CaCo2SiGa (I4mm, tetragonal) / MACE-MPA-0 (machine-learned potential) / volume 15.9 Å³/atom